Within DFT-PBE, a two-dimensional structure of AgP2BiSe6 (remark: doubtful) is found to have an ionization energy of 5.72 eV.